DFT results

shorted FeCAP made of (001)-oriented Pca21 Hf$_{0.5}$Zr$_{0.5}$O$_2$ and Mo(110) electrodes, 8 cation planes thick, ordered alloy, bcc Mo strained to fit the film, abrupt single-domain model, polarization counted from cubic fluorite, with La in place of all the outermost cations and 1/2 O removed for each outermost cation at its top interface
functional: PBEsol on r2SCAN+rVV10 geometries
remark: not checked against measurements; such voltages were far off in lab checks, mostly with the wrong sign
built-in potential V$_{bi}$ (n-type Schottky barrier at the top electrode minus that at the bottom, at D = 0): 0.39 V

shorted FeCAP made of (001)-oriented Pca21 Hf$_{0.5}$Zr$_{0.5}$O$_2$ and W(110) electrodes, 8 cation planes thick, ordered alloy, bcc W strained to fit the film, abrupt single-domain model, polarization counted from cubic fluorite, with 1 O removed for each outermost cation at its top interface
functional: RPBE on r2SCAN+rVV10 geometries
remark: not checked against measurements; such voltages were far off in lab checks, mostly with the wrong sign
built-in potential V$_{bi}$ (n-type Schottky barrier at the top electrode minus that at the bottom, at D = 0): -0.63 V